Formula	Symmetry	Method	Remark	E_f [eV/atom]	expt.
Ta2Ti3CN4	P-6m2	PET-OMat-S (machine-learned potential)	-	-1.20	-
indium gallium scandium phosphide InGa5ScP7	R3m	r2SCAN	-	-0.56	-
Ca2AuO2Br	R-3m	BEEF-vdW	-	-2.19	-
Mo-Cu-Ag compound Mo8CuAg	P-1	vdW-DF2	doubtful: it includes the strain energy of another functional's geometry	0.37	-
Sc4CB	P2/m	r2SCAN	-	-0.34	-
Ni-Co compound NiCo5	P2/m	PET-OMat-S (machine-learned potential)	-	0.01	-
lead cadmium iodide Pb2CdI6	P-31m	r2SCAN+rVV10	doubtful: it includes the strain energy of another functional's geometry	-0.98	-
Ag2ZnGeS4	I-42m	PBEsol	-	-0.37	Ag2ZnGeS4 (phase not stated): formation enthalpy = -448.9 kJ/mol (298.15 K, from equilibrium with GeS, Ge and ZnS, extrapolated from about 500 K, EMF of galvanic cells)
tantalum aluminum boride Ta2AlB	P6_3/mmc	PBEsol	-	-0.48	-
silver iron tin sulfide Ag2FeSnS4	Fmm2	TM	doubtful: it includes the strain energy of another functional's geometry	-0.22	Ag2FeSnS4 (phase not stated): formation enthalpy = -330.18 kJ/mol, or -0.42776 eV/atom (298 K, extrapolated from 452-538 K EMF data)
ErPdSn	P-62m	SevenNet-l3i5 (machine-learned potential)	-	-0.93	-
SrCo2Al9	P6/mmm	HSE06	doubtful: it includes the strain energy of another functional's geometry	-0.39	-